First-principles data

We ran r2SCAN+rVV10 on the band of the antisymmetric Ge-H stretch of GeH3 bonded to Ge (one mode per cell) at the reacting site before the step GeH3* → GeH* + H2(g) (at two bonded surface atoms (Ge-GeH3 and Ge-H)) on H/Si(110) (H-capped everywhere but the reacting site) (lateral cell size 1.3 nm²) (remark: not checked against measurements; this method's intensities are noisy on Si and Ge, and weak ones by twofold or more) and found that its integrated IR absorption intensity per cell, polarised along the surface normal is 0.3 km/mol. When the band of the Hf-Cl stretch of Cl bonded to Hf (mixed with the torsion of OH bonded to Si; one mode per cell) at the reacting site after the step O-H* + HfCl4 → O-HfCl3* + HCl on amorphous SiO2 with 4.1 OH per nm² (1.5 nm² cell) is calculated with rev-vdW-DF2 (remark: not checked against measurements; one small patch, and a learned potential made the glass; the product may have lower forms), the integrated IR absorption intensity per cell, polarised along the surface normal is 19 km/mol. We ran DFT-PBEsol on the band of the Si-H stretch of SiH2 bonded to C and Ge (2 modes per cell) at the reacting site after the step SiH3CH3(g) → SiH2CH3* + H* (at two bonded surface atoms (bare Ge and bare Ge)) on H/Ge(110) (H-capped everywhere but the reacting site) (lateral cell size 1.4 nm²) (remark: not checked against measurements; the product may have lower forms) and found that its integrated IR absorption intensity per cell, polarised along the surface normal is 3.0 km/mol. We ran DFT-PBEsol on the band of the antisymmetric N-H stretch of hydrogen-bonded NH2 bonded to Si (the lower in wavenumber of 2 such; 3 modes per cell) at the reacting site after the step N-MoF5* + NH3 → N-MoF4(NH2)* + HF (earlier: MoF6 binds at N-H and loses F as HF; one surface proton had also moved) on β-Si3N4(0001) with 6.0 NH2/nm² and 6.0 NH/nm² (lateral cell size 1.5 nm²) (remark: not checked against measurements; the product may have lower forms) and found that its integrated IR absorption intensity per cell, polarised along the surface normal is 50 km/mol.